Computed values

With HSE06, we obtain for the (100) facet of tetragonal potassium sodium vanadium selenide (KNa$_2$VSe$_4$) [I$\bar{4}$2m] (11.2 Å thick film) a surface energy per unit area of 0.18 J m⁻².